Computed values

1. Na3PrNd2Te6 (C2/m): r²SCAN+rVV10 (remark: 4f levels left out) distance to the convex hull 0.0 meV/atom, volumetric mass density 5.30 g/cm3, formation energy with SOC -1.565 eV atom⁻¹